With optPBE-vdW, we obtain for Rh<sub>2</sub>Al<sub>3</sub>In<sub>3</sub> (space group Pmc2<sub>1</sub>) a N(E) within ~0.4 eV of E<sub>F</sub> of 0.384 states/eV per atom and a formation energy referenced to the Pnma phases of RhIn<sub>3</sub> and RhAl<sub>3</sub> of 57.54 meV/atom.
With PBEsol, we obtain for LaRh<sub>2</sub>PtB (space group P2/m) a N(E) within ~0.4 eV of E<sub>F</sub> of 0.239 states/eV per atom.
Calculations on Ga substituting for Al (14-fold site) in FeAl2 (space group Fd-3m) (1 in 16) with HISS yield a N(E) within ~0.4 eV of E<sub>F</sub> of 0.230 states/eV per atom, an electron spin polarization in an energy window around E<sub>F</sub> of 22.89 %, a total spin moment per cell of 13.44 μ_B and a largest single-site spin moment (m<sub>max</sub>) of 2.204 μ_B.
Calculations on a neutral hafnium vacancy (Vac<sub>Hf</sub>) in HfZrV<sub>4</sub> (space group F-43m) (24-atom cell) with PBEsol yield a N(E) within ~0.4 eV of E<sub>F</sub> of 1.419 states/eV per atom.
With r2SCAN+SOC, we obtain for a neutral platinum vacancy (V<sub>Pt</sub>) (site 4 of 4) in Nb<sub>2</sub>Pt<sub>9</sub>Au (space group P4/mmm) (24-atom cell) a N(E) within ~0.4 eV of E<sub>F</sub> of 0.482 states/eV per atom.
Calculations on a neutral niobium vacancy (V<sub>Nb</sub>) in ZrNbAl<sub>4</sub> (space group F-43m) (24-atom cell) with optB88-vdW yield a N(E) within ~0.4 eV of E<sub>F</sub> of 0.533 states/eV per atom.
With PBEsol, we obtain for magnesium incorporated on the vanadium sublattice (Mg<sub>V</sub>) in VIr<sub>3</sub> (space group Pm-3m) (1 in 8) a N(E) within ~0.4 eV of E<sub>F</sub> of 0.629 states/eV per atom.
Calculations on vanadium incorporated on the hafnium sublattice in Hf<sub>4</sub>GeSi (space group P4/mcc) (1 in 16) with optPBE-vdW yield a N(E) within ~0.4 eV of E<sub>F</sub> of 0.472 states/eV per atom.
With r2SCAN, we obtain for a neutral carbon-on-nitrogen antisite (C<sub>N</sub>) (site 3 of 3) in Zr<sub>4</sub>CN<sub>3</sub> (space group P-1) (32-atom cell) a N(E) within ~0.4 eV of E<sub>F</sub> of 0.268 states/eV per atom.
Calculations on Ta<sub>3</sub>WCo<sub>8</sub> (space group P3m1) with r2SCAN yield a N(E) within ~0.4 eV of E<sub>F</sub> of 1.369 states/eV per atom.
With HSE06, we obtain for a (100)-oriented surface of IrIn<sub>3</sub> (space group Pnma) (11.2 Å film) a N(E) within ~0.4 eV of E<sub>F</sub> of 0.379 states/eV per atom.
With optB88-vdW, we obtain for Au (space group Im-3m) (remark: doubtful) a N(E) within ~0.4 eV of E<sub>F</sub> of 0.299 states/eV per atom.